Computed values

O adatom on fcc Al(100), one per surface cell (slab cell with in-plane area A = 128 Å^2) was studied in r2SCAN meta-GGA (remark: not checked against measurements), where its fraction of reflected electrons with conserved in-plane wavevector equals 0.76 and its electron interband reflection coefficient equals 0.03.
Se_Ge in diamond-cubic Ge (Fd-3m) (N_defect = 1E+20 cm-3, zero defect charge) was studied in HSE06 (partly with r2SCAN force constants) + T-matrix and Boltzmann transport (remark: the same calculation in r2SCAN missed its lab check; rough, as its electronic state depends on the k-points; the force constants are rough), where its mean inverse phonon lifetime at 0.5 THz from the defect mass difference alone equals 8e-05 ns⁻¹, its mean inverse phonon lifetime at 1 THz from the defect mass difference alone equals 0.0015 ns⁻¹, its mean inverse phonon lifetime at 1.5 THz from the defect mass difference alone equals 0.010 ns⁻¹, its mean inverse phonon lifetime at 2 THz from the defect mass difference alone equals 0.090 ns⁻¹, its mean inverse phonon lifetime at 3 THz from the defect mass difference alone equals 0.25 ns⁻¹ and its mean inverse phonon lifetime at 4 THz from the defect mass difference alone equals 0.13 ns⁻¹.
Within r2SCAN+rVV10, a gain peak (mostly the C-H stretch of CH2 bonded to C and N) in the infrared difference spectrum (after less before, reacting groups only, field normal to the surface, 20 cm-1 line width) of the step Hf(NEtMe)4 → Hf(NEtMe)3* + NEtMe* on bare (0001)-oriented β-Si3N4 surface (supercell cross-section 1.5 nm²) (remark: such values missed their lab check in r2SCAN+rVV10; the product may have lower forms) is found to have a harmonic wavenumber of 3018 cm^-1.
Within r2SCAN+rVV10, C2H6 on clean β-Ga2O3(010) (molecular adsorption, coverage 0.73 nm⁻²) (remark: the surface is metastable, as it has a lower form) is found to have an adsorption energy, negative when adsorption is favourable of -0.63 eV.